CsK3Sb2O5 (Cm) was studied in r²SCAN shifted to the HSE06 gap, where its refractive index at 589 nm (at 15° from a) equals 1.78, its refractive index at 589 nm (along b) equals 1.86 and its refractive index at 589 nm (at 24° from c) equals 1.86.
UHBr6 (P-1) was studied in r²SCAN+rVV10 shifted to the HSE06 gap, where its refractive index at 589 nm (at 25° from a) equals 1.96, its refractive index at 589 nm (at 26° from c) equals 2.11 and its refractive index at 589 nm (at 50° from b) equals 2.25.